ordered AlAs0.2Sb0.8 [R3m], +2.25% shear strain between [0001] and [11-20] | DFT (r2SCAN) | calculated direct gap Eg,dir: 0.802 eV
MgCa3PNI2 [Pm] | r2SCAN+rVV10 | calculated direct gap Eg,dir: 2.135 eV